Simulation summary

When Hf₃NiRhAuAl₃ (P6̄, No. 174) is calculated with r2SCAN, the electronic DOS at the Fermi energy is 0.22 per eV per atom.
When Ba₃NiGe₂O₈ (P3̄m1, No. 164) is calculated with r2SCAN+U, the electric field gradient (EFG) Vzz at nickel nuclei is -0.063 ×10²¹ V/m², the Ni-site field-gradient asymmetry parameter is 0.18, the absolute value of eQV_zz/h at the nickel nucleus is 0.247 MHz, the highest ν_NQR(Ni) is 0.124 MHz, the electric field gradient (EFG) Vzz at germanium nuclei is -7.30 ×10²¹ V/m² and the Ge-site field-gradient asymmetry parameter is 0.01.